Task: estimate the transition-state theory on HSE06-D3(BJ)//r2SCAN+rVV10 result for tetrakis(tert-butoxo)hafnium adsorbed on a full inhibitor layer of butanal (bound by butanal → C4H8O*; 0.9 per nm²) on amorphous Si3N4 with 4.3 NH2 and 4.3 NH per 100 Å² of surface (supercell area 1.16 nm², p_gas = 10 Pa) (remark: not checked against measurements; crowded by its periodic images; one patch of a glass that a learned potential made; the slab has a lower form; with estimated vibrations).
Answer: log10 of the equilibrium fractional coverage by the intact molecule, ignoring reactions (250 °C) -3.2

Q: What does transition-state theory on optB88-vdW//r2SCAN+rVV10 give for tetrakis(dimethylamido)hafnium adsorbed on a full inhibitor layer of chlorotrimethylsilane (bound by SiMe3Cl → SiC3H9* + Cl*; 2.0 per nm²), less one molecule per cell, on bare W(110) (1.48 nm² cell, gas at 10 Pa) (remark: not checked against measurements; the inhibitors move aside, over an unknown barrier; with estimated vibrations)?
A: The log10 of the equilibrium fractional coverage by the intact molecule, ignoring reactions (250 °C) is 0.0.

Task: estimate the transition-state theory on rev-vdW-DF2//r2SCAN+rVV10 result for tricarbonyl(1,3-cyclohexadiene)ruthenium adsorbed on a full inhibitor layer of (dimethylamino)trimethylsilane (bound by SiMe3(NMe2) + H* → SiC3H9* + C2H7N; 2.8 per nm²), less one molecule per cell, on amorphous SiO2 film surface with an areal OH density of 4.1/nm² (supercell area 1.45 nm², p_gas = 10 Pa) (remark: not checked against measurements; one patch of a glass that a learned potential made; the slab has a lower form; with estimated vibrations).
Answer: log10 of the equilibrium fractional coverage by the intact molecule, ignoring reactions (250 °C) -9.5

Q: What does transition-state theory on HSE06-D3(BJ)//r2SCAN+rVV10 give for tricarbonyl(trimethylenemethane)ruthenium adsorbed on a full inhibitor layer of butanethiol (bound by BuSH + OH* → C4H9S* + H2O; 3.3 per nm²) on amorphous HfO2 film surface with an areal OH density of 6.7/nm² (supercell area 1.19 nm², p_gas = 10 Pa) (remark: not checked against measurements; one patch of a glass that a learned potential made; with estimated vibrations)?
A: The log10 of the equilibrium fractional coverage by the intact molecule, ignoring reactions (250 °C) is -7.7.

Task: estimate the transition-state theory on r2SCAN+rVV10 result for tetrakis(ethylmethylamido)hafnium adsorbed on a full inhibitor layer of butanethiol (bound by BuSH → C4H9S* + ½ H2; 5.7 per nm²) on pristine Ru(0001) (supercell area 1.57 nm², p_gas = 10 Pa) (remark: not checked against measurements; with estimated vibrations).
Answer: log10 of the equilibrium fractional coverage by the intact molecule, ignoring reactions (250 °C) -10.9

Task: estimate the transition-state theory on r2SCAN+rVV10 result for tetrakis(dimethylamido)hafnium adsorbed on a full inhibitor layer of bis(dimethylamino)dimethylsilane (bound by SiMe2(NMe2)2 → SiC4H12N* + C2H6N*; 1.1 per nm²), less one molecule per cell, on bare TiN(100) (1.78 nm² cell, gas at 10 Pa) (remark: not checked against measurements; with estimated vibrations).
Answer: log10 of the equilibrium fractional coverage by the intact molecule, ignoring reactions (250 °C) 0.0

Task: estimate the transition-state theory on r2SCAN+rVV10 result for bis(tert-butylimido)bis(dimethylamido)molybdenum adsorbed on amorphous Al2O3 film surface with an areal OH density of 7.2/nm² (supercell area 2.22 nm², p_gas = 10 Pa) (remark: not checked against measurements; includes a surface proton's move; one patch of a glass that a learned potential made; the slab has a lower form).
Answer: log10 of the equilibrium fractional coverage by the intact molecule, ignoring reactions (250 °C) -4.2